Calculated properties

Crystal, Space group, Case, Method, Work function [eV]
Zr2TiN, P6_3/mmc, "(10-10) facet, film thickness 11.0 Å", HISS, 3.27
Ag4Al3, Immm, "(100) facet, film thickness 4.6 Å", LDA, 4.58
Ta2Ru3, I4/mmm, "(110) facet, film thickness 4.5 Å", r²SCAN, 4.46
TiAuAl, P-6m2, "(11-20) facet, film thickness 4.3 Å", HSE06, 4.57
Pt3Ni, R-3m, "(11-20) surface, 6.8 Å film", GGA-PBEsol, 5.05
Rh3Co4, R3m, "(11-20) surface, 5.2 Å film", r²SCAN, 4.39
Ti4In3, P6_3/m, "(10-11) facet, film thickness 7.8 Å", r²SCAN, 3.98
ScIrCoGa, F-43m, "(110) surface, 6.4 Å film", GGA-PBEsol, 4.15